Formula, Symmetry, Method, Remark, Magnetic moment per atom [μB/atom]
rock-salt cadmium oxide, -, DFT (r2SCAN), -, 0.00
hexaiodobenzene, P21/c, r2SCAN+rVV10, -, 0.00
copper mercury telluride (CuHg2Te3), Imm2, r2SCAN+rVV10, -, 0.00
FeCu3Si8P12, P1, DFT (r2SCAN), -, 0.00
SrO2, Pnma, r2SCAN+rVV10, -, 0.00
Sc2SiTe, P63/mmc, DFT (r2SCAN), -, 0.00
silver mercury gallium telluride (AgHg2GaTe4), I-42m, r2SCAN+rVV10, -, 0.00
Nb2Co12P7, P-6, DFT (r2SCAN), -, 0.47
Mn7GeN2, P4/mmm, DFT (r2SCAN), -, 0.26
Ca2Ga2O2Se3, P-3m1, hybrid DFT (HSE06), -, 0.00
cadmium beryllium ruthenium oxide (Cd15Be8RuO24), P1, r2SCANh, the magnetic order is undecided, 0.08
CoAs2O6, P-31m, r2SCAN+U+rVV10, -, 0.00
barium oxide (Ba5O4), I4/m, r2SCAN+rVV10, -, 0.00
Cu2HgSnSeS3, Cm, DFT (r2SCAN), -, 0.00
scandium germanide (Sc2Ge), Pnma, DFT (r2SCAN), -, 0.00
Ga12Si36C36AsN11, Cm, DFT (r2SCAN), -, 0.00